formula & space group & system & functional & E_f [eV] \\
\hline
barium disilicide & P6/mmm, #191 & neutral S interstitial (Sᵢ), 36-atom cell, Ba-rich growth conditions & PET-OMat-S (machine-learned potential) & 0.86 \\
Sc4Pt2PdCu & R-3m & neutral Cu-on-Pd antisite, 32-atom cell, from the pure elements & DFT (PBEsol) & 1.18 \\